Calculated properties

compound; symmetry; method; average electron effective mass [m_e]; expt.
RbTl3In2Br6; C2/m, No. 12; r²SCAN+rVV10; 0.42; -
Ca8PdN4; F-43m; r2SCAN meta-GGA; 1.80; -
Rb2ZnMnCl6; Fm-3m; r²SCAN+U+rVV10; 0.35; -
Fr2NaHoBr6; Fm-3m; r²SCAN+rVV10; 1.60; -
Pr3IrO7; Cmcm; r2SCAN meta-GGA; 3.50; -
SrNb2O3(PO4)2; R-3m, No. 166; r2SCAN meta-GGA; 1.00; -
FeAs4; C2/c, No. 15; r2SCAN meta-GGA; 0.66; -
KTi2Br8; P-1; r²SCAN+U+rVV10; 12.00; -
Na5ErMo4O16; I41/a, No. 88; r2SCAN meta-GGA; 4.30; -
Nb3Si(PO4)6; R3; r2SCAN meta-GGA; 3.70; -
Mg2CrI6; C2/m, No. 12; r²SCAN+U+rVV10; 2.30; -
beta-HgS; F-43m; HSE06 with spin–orbit coupling; 0.05; electron mass = 0.05 m_e (zinc blende)
Rb2LiAg3F12; R-3, No. 148; r2SCAN meta-GGA; 19.00; -
stannite-type Cu2ZnSnSe4; -; HSE06 with spin–orbit coupling; 0.10; -
ordered K0.5Li1.5ThSe3; C2/m, No. 12; r²SCAN+rVV10; 0.92; -
Na2PuSnCl8; P2/m, No. 10; r²SCAN+rVV10; 3.90; -